Computed values

At the transition-state theory on HSE06-D3(BJ)//r²SCAN+rVV10 level, the reaction O-H* + MoO2Cl2 → O-MoO2Cl* + HCl at a full inhibitor layer of (dimethylamino)trimethylsilane (bound by SiMe3(NMe2) + H* → SiC3H9* + C2H7N; 0.7 per nm²) on methylated amorphous SiO2 (a model of SiOCH), with 2.8 Si-CH3 and 1.4 OH per nm² (1.45 nm² cell, gas at 10 Pa) (remark: not checked against measurements; one patch of a glass that a learned potential made; the slab may have a lower form; with estimated vibrations) shows a log10 of the net rate per site in s⁻¹, ignoring competing reactions (250 °C) of -4.9, a log10 of the net rate per site in s⁻¹, ignoring competing reactions (400 °C) of -3.9 and a log10 of the net rate per site in s⁻¹, ignoring competing reactions (550 °C) of -3.1.
At the transition-state theory on r²SCAN+rVV10 level, the reaction N-H* + Ru(tmm)(CO)3 → N-Ru(CO)3(tmm·H)* (Ru(tmm)(CO)3 = tricarbonyl(trimethylenemethane)ruthenium) at a full inhibitor layer of butanoic acid (bound by nPrCOOH + NH2* → C4H7O2* + NH3; 4.3 per nm²) on amorphous Si3N4 with surface densities of 4.3 NH2 and 4.3 NH per nm² (1.16 nm² supercell, gas pressure 10 Pa) (remark: not checked against measurements; from a constrained structure, not a true saddle; its edge-sharing tetrahedra may be unusually reactive; one patch of a glass that a learned potential made; the product can fall back, so it assumes a further step that takes 1 s; the slab has a lower form; the true top may be higher; with estimated vibrations) shows a log10 of the net rate per site in s⁻¹, ignoring competing reactions (150 °C) of -33.7, a log10 of the net rate per site in s⁻¹, ignoring competing reactions (250 °C) of -29.8 and a log10 of the net rate per site in s⁻¹, ignoring competing reactions (350 °C) of -27.2.